Calculations on Cs2Ag2BaCl6 [C2/m] with HSE06 yield a calculated band gap E_g of 4.44 eV. With GW (G0W0@r²SCAN), we obtain for LiNbO3-type zinc metagermanate [R3c] a calculated band gap E_g of 4.19 eV. With r2SCAN, we obtain for Pd5Mg2GeSi2 [P4/mbm] a D(E_F) of 0.36 per eV per atom. With r2SCAN, we obtain for La4PtO7 (lanthanum platinum oxide) [C2/m] a binding energy per atom relative to free atoms (SOC included) of 6.56 eV per atom. With r²SCAN+rVV10, we obtain for ordered SnSe1.5S0.5 [Pm] an elastic tensor component C46 of -1.0 GPa. With r2SCAN, we obtain for In3Ga12Al [P4/mmm] an Im ε_inter at ħω = 3 eV of 6.0 and an Im ε_inter at ħω = 5 eV of 1.5. Calculations on CaPdUSe3 (calcium palladium uranium selenide) [P21/m] with r2SCAN yield a saturation magnetic polarisation J_s of 0.19 T and a Fermi-level spin polarization of 70 %. With r2SCAN, we obtain for intermetallic Sc6MnIn2 [P-62m] a plasma energy of 2.74 eV, an RMS Fermi velocity of 3.04 ×10⁵ m/s, a ρ_0 × λ of 23.6 ×10⁻¹⁶ Ω m², a lowest plasma frequency ω_p of 1.11 eV, a ħω_p (max) of 4.48 eV and a product of bulk resistivity and mean free path (ρ_0λ) along the optimal axis of 9.91 ×10⁻¹⁶ Ω m². With r2SCAN, we obtain for intermetallic CoBe5 [F-43m] an Im ε_inter at ħω = 3 eV of 17 and an Im ε_inter at ħω = 5 eV of 9.8. With r2SCAN, we obtain for BaPd2F6 (barium palladium fluoride) [I4/mmm] a volume per atom of 15.9 A^3/atom. Calculations on PdPt7Bi2P2 (palladium platinum bismuth phosphide) [I4/mmm] with r2SCAN yield a Pd 4d contribution to N(E_F) in states per eV per Pd atom of 0.90, a Pt 5d contribution to N(E_F) in states per eV per Pt atom of 0.41, a Bi 6s contribution to N(E_F) in states per eV per Bi atom of 0.050, a Bi 6p contribution to N(E_F) in states per eV per Bi atom of 0.42 and a P 3p contribution to N(E_F) in states per eV per P atom of 0.36. With r2SCAN, we obtain for intermetallic La6AgGa2 [Immm] a volume per atom of 31.6 A^3/atom.